First-principles data

crystal & space group & case & method & remark & result & experiment \\
\hline
rutile GeO₂ & P4₂/mnm & tungsten interstitial migration, path: the lowest for long-range travel along one line, charge +3 & HSE06 & not checked against measurements & diffusion barrier 2.38 eV & - \\
surface reaction Ir(hfac)(CO)₂* -> Ir(CF₃C(O)CC(CF₃)O)(CO)₂* + H* over the (111) facet of Ir precovered with 5.6 NH per nm² & - & 1.61 nm² cell, hfac: hexafluoroacetylacetonate & r2SCAN+rVV10//rev-vdW-DF2 & the same calculation in rev-vdW-DF2 missed its lab check on clean surfaces' barriers; the layer has a lower arrangement that the search missed; the barrier may be too high, as the path starts above the reactants' lowest state; counts from the reactant's rearranged layer; the top may be too high, as its layer is in a higher form than the reactant's; the search may have missed a lower arrangement of the layer & ETS relative to the gas-phase reactant -1.53 eV; ETS(covered) − ETS(clean), both relative to the gas phase 1.04 eV & - \\
metathesis reaction Mo(CH₂CHCH₂)₄ + AlCl₃ → Mo(CH₂CHCH₂)₃Cl + Al(CH₂CHCH₂)Cl₂ in the gas phase & - & - & ωB97X-D3(BJ) & - & ΔrS(298 K, 1 bar) 69.5 J/(mol K); reaction zero-point energy change ΔE_ZPE -11.0 kJ mol⁻¹ & - \\
Si₃N₄/Si(001) stack & - & N atom (bonded to 3 Si at 1.72 to 1.94 Å; 2.5 Å from the defect's centre; 0.8 Å into the amorphous Si3N4 from the interface) at interstitial H (charge -1; 1.0 Å into the Si from the interface) in a stack & PBEsol ΔSCF on HSE06 geometries & atoms' shifts narrowly missed their lab check; one small model of the interface & N 1s chemical shift from the average binding energy in the bulk-like region of the amorphous Si₃N₄ in the absence of the defect -1.30 eV; initial-state N 1s CLS vs. the mean line of the defect-free a-Si₃N₄ interior -0.57 eV; final-state contribution to the N 1s core-level shift relative to the mean line inside defect-free amorphous Si₃N₄ -0.73 eV & - \\
amorphous SiO2 with 4.1 OH per nm² & - & O atom (in C4H10AlO; bonded to C and Al; accepting 2 H bonds from O) of the adsorbed product of the step O-H* + AlMe2(OiPr) → O-AlMe(OiPr)* + CH4, coverage 0.69 per nm² & r2SCAN ΔSCF on r2SCAN+rVV10 geometries & its lab check passed, but had no case like this; one small patch, and a learned potential made the glass; the surface is metastable, as it has a lower form; the product may have lower forms & BE(O 1s) relative to E_vac of the surface prior to adsorption (single-line experimental calibration) 537.05 eV; O 1s binding energy shift relative to the substrate peak -1.15 eV; initial-state term of ΔEB(O 1s) relative to the substrate line -0.83 eV; final-state contribution to the O 1s core-level shift relative to the substrate peak -0.32 eV & - \\
a-InGaZnO (In:Ga:Zn = 1:4:1) & - & O atom (neighbours Zn at 1.85 Å (which has 4 O), Ga at 2.07 Å (4 O), In at 2.12 Å (5 O), In at 2.13 Å (6 O); 2.95 Å from the defect) at an O vacancy (charge +1; the missing O was bonded to 3 Ga; nearest metals Ga at 1.8 Å, Ga at 2.1 Å, Ga at 3.0 Å, Zn at 3.1 Å and Ga at 3.5 Å) & HSE06 on r2SCAN geometries & a learned potential made the glass; this form is never the stable one in HSE06 & s-channel spin population in the atom's projector augmented-wave sphere 0.008 electrons; l = 1 projected spin population in the atom's PAW augmentation sphere 0.030 electrons & - \\
Ta(110) with 3.3×10¹⁴ Cl/cm² on its terrace & - & etch step *TaOCl2 + *Cl → TaOCl3(g) (the Ta is an adatom, and takes Cl from the terrace), surface area of 1.23 nm² per cell & RPBE//r2SCAN+rVV10 & not checked against measurements & activation energy 0.67 eV; reverse barrier height referenced to an intermediate 0.08 eV; overall activation energy with desorption included, taken as the largest climb from any state to a later one 2.31 eV & - \\
monoclinic HfO₂ & P2₁/c & Y_Hf-Nb_Hf, charge -1, spin 1/2, about C1 symmetry, nucleus: Hf with 7 O at 2.01 to 2.28 Å, 3.4 Å from the atom with the most spin & r2SCAN on HSE06 geometries & - & net spin within the atom's Voronoi cell 0.008 electrons & - \\
4L InSe (AbbA/BaaB/AccA/CaaC) & - & stacking listed bottom to top, anions in uppercase & optB86b-vdW & not checked against measurements; sensitive to the choice of valence shells & per-interface interlayer cohesive energy 18.61 meV/Å² & - \\
amorphous In-Ga mixed oxide with a molar In-to-Ga ratio of 1:5 & - & O atom (bonded to 1 In and 2 Ga; 3.68 Å from the defect) at an O vacancy (charge 0; the missing O was bonded to 3 Ga; nearest metals Ga at 1.9 Å, Ga at 2.2 Å, Ga at 2.4 Å, Ga at 2.6 Å and Ga at 3.9 Å) & LAK on r2SCAN geometries & such values missed their lab check; a learned potential made the glass & nuclear quadrupole coupling constant C_Q of ¹⁷O -3.74 MHz & - \\
the aqueous cleavage of the Hf-O bond of HfF3-OSi(OH)3 (a cluster model of a silicate of Hf) by HF with H3O⁺ & - & 3 further explicit waters, etchant at 1 mol/L, its parts already together, a path on which the metal first binds the new group & ωB97M-V/SMD//B3LYP-D4 & this method missed its lab check; B3LYP-D4 and ωB97M-V disagree, so the saddle may be misplaced; the metal has fewer neighbors than in many solids, so may react far more easily than its film; the metal may hold too few waters; ωB97M-V's barriers on metals are below measured ones; forms with a further bridge, which can be much lower, were left out & ΔE‡_elec(gas) contribution to ΔG‡ (25 °C) 17.6 kJ mol⁻¹; continuum solvation contribution to the Gibbs energy of activation at 25 °C 6.6 kJ mol⁻¹; ZPE contribution to ΔG‡ at 25 °C 0.0 kJ mol⁻¹; thermal enthalpy contribution to the Gibbs free energy of activation at 25 °C -0.3 kJ mol⁻¹; entropic contribution (−TΔS‡) to the Gibbs free energy of activation at 25 °C 2.2 kJ mol⁻¹ & - \\
gas-phase silylation Ir(EtCp)(CO)2 + SiH4 → Ir(SiH3)(CO)2 + EtCpH & - & EtCpH: 1-ethylcyclopentadiene & PBE0-D3(BJ)//ωB97X-D3(BJ) & not checked against measurements & ΔHTS (298 K, singlet, step 1 of 2, vs. separated reactants) 106.0 kJ mol⁻¹ & - \\
Mo2C & Pbcn & Sn on Mo's site & RPBE on r2SCAN geometries & not checked against measurements & solution energy of Sn relative to bulk Sn and bulk Mo 3.12 eV & - \\
CdTe & - & point defect W_Cd, minimum-energy configuration at every charge state & HSE06 & not checked against measurements & isotropic elastic dipole in charge state +2 with the Fermi level at the VBM (positive for lattice expansion) 1.8 eV & - \\
amorphous Ga-Zn mixed oxide with a molar Ga-to-Zn ratio of 5:1 & - & O atom (neighbours Ga at 1.82 Å (which has 4 O), Ga at 1.83 Å (4 O), Zn at 2.11 Å (5 O); 2.65 Å from the defect) at an O vacancy (charge +2; the missing O was bonded to 3 Ga; nearest metals Ga at 2.3 Å, Ga at 2.3 Å, Ga at 2.6 Å, Ga at 2.8 Å and Ga at 3.5 Å) & r2SCAN with half a core hole & such values missed their lab check; a learned potential made the glass & shift in the O K-edge absorption threshold with respect to the same atom without the defect -0.66 eV; O K-edge absorption centroid shift relative to the same atom without the defect 0.08 eV & - \\
a-InGaZnO (In:Ga:Zn = 1:1:2) & - & Zn atom (bonded to 4 O at 1.90 to 2.03 Å) (the lower in coupling of 2 such), undefected host, quenched structure no. 8 & HSE06 on r2SCAN geometries & such values missed their lab check; a learned potential made the glass & ⁶⁷Zn quadrupolar coupling constant C_Q -22.5 MHz & - \\
the reaction Co(iPr-amd)2(g) + 2 SiCl4(g) + H2(g) → CoSi2(s) + 6 C2H4(g) + 4 HCN(g) + 8 HCl(g) & - & iPr-amd: N,N'-diisopropylacetamidinate & RPBE//rev-vdW-DF2 & this method missed its lab check, putting depositions too far uphill & ZPE-uncorrected reaction energy (electronic energies only) 13.16 eV; reaction free energy at 200 °C with each gas at 1 bar 1.20 eV; reaction free energy at 300 °C with each gas at 1 bar -0.98 eV; reaction free energy at 400 °C with each gas at 1 bar -3.15 eV & - \\
wurtzite GaN & P63mc & In on Ga's site next to Mn on Ga's site, charge -1, spin 5/2, about Cs symmetry & DD-PBE0 on HSE06 geometries & - & sum of Ga atomic spin populations 0.12 electrons; sum of In atomic spin populations 0.01 electrons; sum of Mn atomic spin populations 4.51 electrons; sum of N atomic spin populations 0.36 electrons & - \\
P_Si + H near the 4H-SiC/SiO₂ interface (polar faces) & - & 4H-SiC(0001) Si-face/SiO₂, interface no. 1, 5.8 Å on the semiconductor side & r2SCAN & one site in one model; not checked against measurements & E_bind of H (isolated-atom reference, positive = stable against loss of the atom), same charge +1 with and without the atom -0.61 eV & - \\
P at the Σ = 19 (331)[1-10] symmetric tilt boundary in face-centered cubic Cu & - & replacing Cu, 3.59 solute atoms per nm² & PBEsol + Landauer transport & the same calculation in r2SCAN missed its lab check on pure metals' clean boundaries; may not be converged & RA_doped − RA_clean 0.177 fΩ m²; Sharvin-corrected specific resistance 0.429 fΩ m²; electron reflection coefficient R (mean) 33.2 %; areal Landauer conductance 0.7730 ×10¹⁵ S/m² & - \\
gaseous GeMe4 & - & name: tetramethylgermane & binary-encounter-Bethe (BEB) theory on G0W0 levels//ωB97X-D3(BJ) & not checked against measurements & total electron-impact ionization cross section at 100 eV 16.0 Å²; total electron-impact ionization cross section at 200 eV 12.3 Å²; total electron-impact ionization cross section at 500 eV 7.05 Å²; total electron-impact ionization cross section at 1000 eV 4.22 Å² & - \\
transition state of the gas-phase ligand exchange Ru(acac)2(CO)2 + BH3 → RuH(acac)(CO)2 + BH2OC(CH3)(CHC(CH3)(O)) & - & singlet path, step 2 of 2; acac: acetylacetonate & ωB97X-D3(BJ) & - & Ru–O distance (bond broken in the reaction) 2.17 Å; Mayer bond order (MBO) of the Ru–O bond cleaved during the reaction 0.20; B–H distance (bond broken in the reaction) 2.12 Å; Mayer bond order (MBO) of the B–H bond cleaved during the reaction 0.12; d(Ru–H) for the bond formed by the reaction 1.59 Å; Mayer bond order for the ruthenium–hydrogen bond established in the course of the reaction 0.81 & - \\
SiH₃SiH₂ adsorbed on Si-terminated tetragonal MoSi₂(112) precovered with 2.4 (CH₃)₃CN per nm² & - & in-plane cell area 1.65 nm² & rev-vdW-DF2 & this method missed its lab check on clean surfaces & formation energy ΔEf with respect to gaseous SiH₄ and H₂ -0.42 eV & - \\
GaP & - & point defect Cr_Ga, minimum-energy configuration at every charge state & HSE06 & not checked against measurements & trap level Et − Ev (0/-) 0.94 eV; pressure coefficient of the (0/-1) transition level relative to the valence band maximum 14 meV/GPa; pressure coefficient of the depth of the (0/-1) charge transition level below the conduction band edge -34 meV/GPa & GaP (F-43m): defect level above the valence band = 1125 meV (for Cr, acceptor, Cr3+ (d3)) \\